Calculated properties

Formula & Space group & Case & Functional & Result \\
\hline
Ga2AlAsSb2 & P3m1, #156 & Cd at the Al position (Cd(Al)), on 1 of 4 sublattice sites & MS2 & calculated gap between filled and empty levels 0.000 eV \\
CoNi2Si3Ge3 & Imm2, #44 & - & WC & density of states within about 0.4 eV of the Fermi level 0.286 states/eV per atom \\
Pb3S2Se & I4/mmm & Cl substituting for S, 1 in 10 & rev-vdW-DF2 & substitution energy -0.30 eV \\
wurtzite zinc(II) sulfide & P6_3mc, #186 & neutral missing Zn atom (V(Zn)), 36-atom supercell & PBE+D4 & net spin moment of the cell 0.000 μB; largest spin moment on one atom 0.000 μB \\